Simulation summary

At the optB86b-vdW level, BiGeTe<sub>3</sub> (space group P-31m) shows a calculated band gap of 0.00 eV. According to HSE06, cubic SrCl<sub>2</sub> has a calculated band gap of 6.59 eV. As measured, it has a band gap of 7.5 eV.